When Hf3Ta3Bi2 in R32 is calculated with r²SCAN, the volume per atom is 20.7 Å3/atom.
When CrTh2N3 in Immm is calculated with GGA-PBEsol, the volume per atom is 14.1 Å3/atom.
We ran r²SCAN on CaIrO4 in P2/c, #13 and found that its volume per atom is 12.8 Å3/atom.
We ran r²SCAN on Ba3Cu2Se4Sr in P1, #1 and found that its volume per atom is 30.2 Å3/atom.
When NScZn in P6_3/mmc, #194 is calculated with r²SCAN, the volume per atom is 13.5 Å3/atom.
When ZrTi3Mn4Fe4 in R3m is calculated with r²SCAN, the volume per atom is 14.1 Å3/atom.
We ran r²SCAN+rVV10 on NiSb2Te5 in I4/mmm and found that its volume per atom is 27.3 Å3/atom.
We ran r²SCAN on BNiTa in Pnma, #62 and found that its volume per atom is 10.8 Å3/atom.
When Cr4S5Se in C2, #5 is calculated with r²SCAN+rVV10, the volume per atom is 17.3 Å3/atom.
When AgBS2 in I-42d, #122 is calculated with r²SCAN, the volume per atom is 16.1 Å3/atom.
When Ca2La3Pb3Ru in P6_3/mcm, #193 is calculated with r²SCAN, the volume per atom is 30.9 Å3/atom.
When P2PtSY2 in P-1, #2 is calculated with r²SCAN+rVV10, the volume per atom is 19.7 Å3/atom.